First-principles data

reaction Rh(EtCp)(CO)2* → Rh(CO)2* + (EtCp)* on Rh(111) precovered with 7.6 CO per nm², 1.57 nm² cell by harmonic transition-state theory on optB88-vdW//rev-vdW-DF2 (remark: the same calculation in rev-vdW-DF2 missed its lab check on clean surfaces' barriers; any barrier to entering the layer is left out; only an estimate, as no saddle converged; may be too fast, as any rise to the separated fragments isn't counted) => log₁₀ of the reaction probability per gas-surface collision at 300 °C, without blocking by the layer -2.3
reaction Ru(PhEt)(chd)* → Ru(chd)* + PhEt* on Ru(10-15) precovered with 11.8 H per nm², 1.69 nm² cell, PhEt: ethylbenzene, chd: 1,3-cyclohexadiene by harmonic transition-state theory on rev-vdW-DF2 (remark: this method missed its lab check on clean surfaces' barriers; the barrier may be too high, as the path starts above the reactants' lowest state; any barrier to entering the layer is left out; may be too fast, as any rise to the separated fragments isn't counted) => log₁₀ of the reaction probability per gas-surface collision at 300 °C, without blocking by the layer 0.0
CH3OH* → CH3* + OH* on Mo(321) precovered with 7.2 Cl atoms/nm², 1.11 nm² cell by harmonic transition-state theory on rev-vdW-DF2 (remark: this method missed its lab check on clean surfaces' barriers; any barrier to entering the layer is left out) => log₁₀ of the reaction probability per gas-surface collision at 300 °C, without blocking by the layer -2.8